r²SCAN with HSE06's shift predicts that Y-Ti-La-O glass (cation ratio Y:Ti:La = 68:18:14) (remark: a learned potential made the glass) has a calculated optical band gap E$_g$ from the Tauc plot of 4.73 eV and a n(633 nm) of 2.048.